| crystal | symmetry | case | theory | remark | surface energy σ [J m⁻²] | experiment |
|---|---|---|---|---|---|---|
| InTa2AsSe2 | No. 187 | (0001) surface | r2SCAN+rVV10 | - | 0.39 | - |
| AsPO4 | R3 | (2-1-13) surface | r2SCAN+rVV10 | perhaps lowered by a distortion | 0.63 | - |
| Sc2Ru3Si | No. 194 | (20-23) surface | DFT (r2SCAN) | - | 2.05 | - |
| ZnGa4ON4 | Imm2 | (011) surface | DFT (r2SCAN) | may be polar | 1.95 | - |
| Nb5ReNi2B6 | No. 38 | (001) surface, without spin polarization | DFT (r2SCAN) | - | 3.23 | - |
| ordered NaSn0.5Ge0.5Br3 | No. 146 | (20-25) surface | r2SCAN+rVV10 | - | 0.23 | - |
| GeSe2 | No. 43 | (111) surface | r2SCAN+rVV10 | perhaps lowered by a distortion | 0.28 | - |
| Be4SiAs | No. 65 | (010) surface | DFT (r2SCAN) | - | 0.06 | - |
| Ga2Se5 | No. 5 | (20-1) surface | DFT (r2SCAN) | - | 0.04 | - |
| Ti | R-3m | (10-14) surface | r2SCAN+D4 | - | 2.13 | Ti (phase not stated): mean surface energy = 1.69 J/m² (at the melting point) |
| Be4AlAsSe4 | No. 36 | (100) surface | DFT (r2SCAN) | - | 0.42 | - |
| Ba2Cu3 | No. 166 | (0001) surface | r2SCAN+rVV10 | - | 0.33 | - |
| Cu2ZnTiS4 | No. 82 | (123) surface | DFT (r2SCAN) | perhaps lowered by a distortion | 0.59 | - |
| half-Heusler FeTiTe | - | (331) surface, without spin polarization | r2SCAN+rVV10 | may be polar | 2.03 | - |
| TiGe2O6 | Pnnm | (310) surface | DFT (r2SCAN) | - | 0.98 | - |
| V3SbO10 | P4/n | (001) surface | r2SCAN+rVV10 | may be polar | 0.86 | - |
| SiS2F12 | R-3 | (10-14) surface | r2SCAN+rVV10 | - | 0.17 | - |
| MgSi12C12 | No. 156 | (10-10) surface | DFT (r2SCAN) | may be polar | 3.29 | - |
| Fe8Co3Cu | No. 123 | (112) surface | DFT (r2SCAN) | - | 2.58 | - |
| LiAu2 | No. 166 | (0001) surface | r2SCAN+rVV10 | - | 0.83 | - |
| Mn2Co7Ge3 | I4/mmm | (116) surface | DFT (r2SCAN) | - | 1.92 | - |
| Mo2Si3As3SeS3 | No. 174 | (10-13) surface | r2SCAN+D4 | may be polar | 0.86 | - |
| ZrNb3O6 | No. 182 | (11-23) surface | DFT (r2SCAN) | - | 1.57 | - |
| wurtzite FeN | P63mc | (21-30) surface, no spin | DFT (PBEsol) | - | 1.56 | - |
| Ta2W3Si10 | C2/m | (31-1) surface | DFT (r2SCAN) | - | 2.25 | - |
| Rb2YScS4 | No. 166 | (01-12) surface | DFT (r2SCAN) | - | 0.49 | - |
| YZrPd6 | Fm-3m | (100) surface | DFT (r2SCAN) | - | 1.89 | - |
| ScNbO4 | I41/a | (110) surface | DFT (r2SCAN) | - | 0.97 | - |
| ordered Hg0.25Cd0.75Te | No. 215 | (331) surface | r2SCAN+rVV10 | - | 0.42 | - |
| BaLaGaO4 | No. 19 | (011) surface | DFT (r2SCAN) | - | 1.09 | - |
| RaZnCl2F2 | No. 36 | (010) surface | DFT (r2SCAN) | - | 0.19 | - |
| InAlN2 | Pna21 | (320) surface | r2SCAN+rVV10 | - | 2.14 | - |